Calculated properties

tetragonal Y6ZnGeN8 (P-42m, tetragonal)
functional: HSE06
calculated widest band gap in the vicinity of the Fermi level: 1.478 eV
calculated energy separation between the highest filled and lowest empty states: 1.478 eV